First-principles data

Compound, Case, Method, Remark, ¹¹⁵In quadrupole coupling C_Q (eQV_zz/h) [MHz]
a-InGaZnO4 at a low density of 4.75 g/cm³, "In atom (bonded to 5 O; 3.05 Å from the defect) at an O vacancy holding one H (charge -1; as H on metal; the missing O was bonded to 2 In, 1 Ga and 1 Zn; nearest metals Zn at 2.1 Å, Ga at 2.2 Å, In at 2.6 Å, Ga at 3.2 Å and In at 3.2 Å)", HSE06 on r²SCAN geometries, "such values missed their lab check, which had only other elements; a learned potential made the glass; it may ionize in a larger cell; metals trap two of the electrons, and in HSE06 such forms are almost never as stable as charge +1; includes a lasting rearrangement of the glass", -125